{"formula": "orthorhombic sodium manganese dioxide", "sg": "Pmmn, orthorhombic", "xc": "r²SCAN+U", "OH* binding free energy ΔG_OH [eV]": 1.16, "OER overpotential [V]": 0.81, "free energy change from *OH to *O [eV]": 2.04, "absolute deviation of the OH* → O* reaction free energy from 1.6 eV [eV]": 0.44}